Q: What does r2SCAN+rVV10 shifted to the HSE06 gap give for triclinic Na3BiO(OH)4·2H2O (P-1)?
A: The index of refraction at 589 nm for light polarized 22° from the c-axis is 1.68, the n(589 nm) at 30° from the a axis is 1.72 and the index of refraction at 589 nm along a principal axis tilted 20° from b is 1.74.

Task: estimate the r2SCAN shifted to the HSE06 gap result for trigonal Na2PdTeO6 (P-31c).
Answer: n(E ⊥ c) at 589 nm 2.27 and index of refraction for c-polarized light (589 nm) 2.00

Task: estimate the r2SCAN shifted to the HSE06 gap result for tetragonal Re4Ge7 (P-4c2).
Answer: n(E ⊥ c) at 589 nm 5.41 and index of refraction for c-polarized light (589 nm) 6.36

Q: What does r2SCAN+rVV10 shifted to the HSE06 gap give for orthorhombic AgHgBr3 (Cmc21)?
A: The refractive index for 589 nm light polarised parallel to the a-axis is 2.19, the nb(589 nm) is 2.19 and the index of refraction for c-polarized light (589 nm) is 2.32.

Task: estimate the r2SCAN+U shifted to the HSE06 gap result for trigonal SrMnIrO6 (P312).
Answer: n(E ⊥ c) at 589 nm 2.83 and index of refraction for c-polarized light (589 nm) 2.75

Q: What does r2SCAN shifted to the HSE06 gap give for hexagonal Y3MnAlS7 (P63)?
A: The n(E ⊥ c) at 589 nm is 2.57 and the index of refraction for c-polarized light (589 nm) is 2.63.

Q: What does r2SCAN+rVV10 shifted to the HSE06 gap give for orthorhombic Rb2NaGeBr5 (Cmc21)?
A: The refractive index for 589 nm light polarised parallel to the a-axis is 2.01, the nb(589 nm) is 1.95 and the index of refraction for c-polarized light (589 nm) is 1.93.

Q: What does r2SCAN shifted to the HSE06 gap give for monoclinic La5Ir2O12 (C2/m)?
A: The nb(589 nm) is 1.44, the index of refraction at 589 nm for light polarized 6° from the c-axis is 2.16 and the refractive index nearly perpendicular to (100) at a wavelength of 589 nm is 2.43.

Task: estimate the r2SCAN shifted to the HSE06 gap result for tetragonal Ba2SnO2Se2 (I4/mmm).
Answer: n(E ⊥ c) at 589 nm 2.36 and index of refraction for c-polarized light (589 nm) 2.70

Task: estimate the r2SCAN+rVV10 shifted to the HSE06 gap result for NaTlO (Pmmn).
Answer: refractive index for 589 nm light polarised parallel to the a-axis 3.53, nb(589 nm) 4.12 and index of refraction for c-polarized light (589 nm) 2.97

Task: estimate the r2SCAN shifted to the HSE06 gap result for tetragonal AcZnAsO (P4/nmm).
Answer: n(E ⊥ c) at 589 nm 3.30 and index of refraction for c-polarized light (589 nm) 2.93

Task: estimate the r2SCAN+rVV10 shifted to the HSE06 gap result for trigonal Nb3SI3Br3Cl (P3m1).
Answer: n(E ⊥ c) at 589 nm 2.64 and index of refraction for c-polarized light (589 nm) 3.05

Q: What does r2SCAN+rVV10 shifted to the HSE06 gap give for Rb3Pb2PaS6 (C2/m)?
A: The refractive index n for 589 nm light polarised normal to (001) is 2.30, the nb(589 nm) is 2.56 and the refractive index for 589 nm light polarised parallel to the a-axis is 2.57.

Task: estimate the r2SCAN shifted to the HSE06 gap result for monoclinic Li2Sr2PuN4 (C2/m).
Answer: nb(589 nm) 0.75, index of refraction at 589 nm for light polarized 9° from the c-axis 2.73 and refractive index nearly perpendicular to (100) at a wavelength of 589 nm 3.06

Task: estimate the r2SCAN+rVV10 shifted to the HSE06 gap result for Na2BiInTe4 (P2/m).
Answer: refractive index nearly perpendicular to (100) at a wavelength of 589 nm 3.61, index of refraction at 589 nm for light polarized 7° from the c-axis 3.71 and nb(589 nm) 4.29

Task: estimate the r2SCAN shifted to the HSE06 gap result for AcPtPuO6 (P-31c).
Answer: n(E ⊥ c) at 589 nm 2.36 and index of refraction for c-polarized light (589 nm) 2.16

Q: What does r2SCAN shifted to the HSE06 gap give for tetragonal SrTe3O8 (P42/m)?
A: The n(E ⊥ c) at 589 nm is 2.13 and the index of refraction for c-polarized light (589 nm) is 2.36.

Task: estimate the r2SCAN+rVV10 shifted to the HSE06 gap result for monoclinic C14H12CdN4O5S2 (C2/c).
Answer: index of refraction at 589 nm for light polarized 32° from the c-axis 1.58, n(589 nm) at 31° from the a axis 1.94 and nb(589 nm) 1.99

Task: estimate the r2SCAN+rVV10 shifted to the HSE06 gap result for NaTlPb2Br6 (R3).
Answer: n(E ⊥ c) at 589 nm 2.21 and index of refraction for c-polarized light (589 nm) 2.19

Task: estimate the r2SCAN+rVV10 shifted to the HSE06 gap result for tetragonal CaLa2Se4 (I-42d).
Answer: n(E ⊥ c) at 589 nm 2.96 and index of refraction for c-polarized light (589 nm) 2.99

Task: estimate the r2SCAN+rVV10 shifted to the HSE06 gap result for Cs2SeS (P21/c).
Answer: index of refraction at 589 nm for light polarized 37° from the c-axis 1.92, nb(589 nm) 2.05 and n(589 nm) at 31° from the a axis 2.32

Q: What does r2SCAN+rVV10 shifted to the HSE06 gap give for C24H40FeN2O4 (P-1)?
A: The index of refraction at 589 nm for light polarized 47° from the c-axis is 1.63, the index of refraction at 589 nm along a principal axis tilted 35° from b is 1.63 and the n(589 nm) at 46° from the a axis is 1.67.

Task: estimate the r2SCAN+rVV10 shifted to the HSE06 gap result for tetragonal Al2SiTe (I-42d).
Answer: n(E ⊥ c) at 589 nm 3.51 and index of refraction for c-polarized light (589 nm) 3.50

Task: estimate the r2SCAN shifted to the HSE06 gap with spin–orbit coupling result for tetragonal Rb2PtH4 (P42/mnm).
Answer: n(E ⊥ c) at 589 nm 1.79 and index of refraction for c-polarized light (589 nm) 1.78